Simulation summary

r2SCAN+rVV10 predicts that NbNi2TeSe2 (space group P21/m) has an occupation n_5p per Te atom of 4.2, a Te 5p-band center vs. E_F (occupied states) of -3.45 eV, an occupation n_4p per Se atom of 4.4 and a Se 4p-band center vs. E_F (occupied states) of -3.83 eV.
DFT-r2SCAN predicts that Ru-99 Moessbauer spectrometry of MnNiRuAl (space group F-43m) has a chemical isomer shift of Ru relative to ruthenium metal of -0.31 mm/s and a quadrupole coupling eQV_zz at the Ru site of 0.00 mm/s.
DFT-r2SCAN predicts that YNbNi (space group Pmmn) has an ω_p of 3.12 eV, a v_F,rms of 3.09 ×10⁵ m/s, a bulk resistivity × electron mean free path of 17.8 ×10⁻¹⁶ Ω m², a minimum plasma frequency of 1.72 eV, a largest intraband plasma frequency of 3.91 eV and a ρλ along the most favorable axis of 11.2 ×10⁻¹⁶ Ω m².
DFT-HSE06 predicts that BaZn3Sn4O12 (space group Im-3) has a calculated band gap of 3.0 eV.
DFT-r2SCAN gives Li2CaZrF8 (space group I-4) an electron eff. mass (ab plane) of 49 m_e.
DFT-r2SCAN gives Dy6Zn23 (space group Fm-3m) a Zn–Zn nearest-neighbor distance of 2.56 Å and a minimum dysprosium–zinc bond distance d_min of 3.04 Å.
r2SCAN+U gives Mo2(PO4)3 (space group P1) a net magnetization of 0.15 T.
DFT-r2SCAN predicts that ZnTeF6 (space group R-3) has a convex hull distance ΔE_hull of 103 meV/atom, a cohesive energy per atom of 3.39 eV per atom, a density of 4.44 g/cc and a formation energy with SOC of -2.252 eV per atom.